DFT results

LDA gives a neutral vacancy on the germanium sublattice (V<sub>Ge</sub>) in ordered Ge<sub>1.5</sub>Si<sub>1.5</sub>N<sub>4</sub> (space group R3) (28 atoms/cell) a net spin moment of the cell of 4 μB.
PET-OMat-S (machine-learned potential) predicts that a (1 0 0)-oriented surface of ordered AlP<sub>0.4</sub>As<sub>0.6</sub> (space group Imm2) (d<sub>slab</sub> = 4.0 Å) has a surface energy of 0.62 J/m².